ZnAlInS2Te2 in C2 / r²SCAN / average distance from the Zn site to its 4 nearest neighbors 2.515 angstrom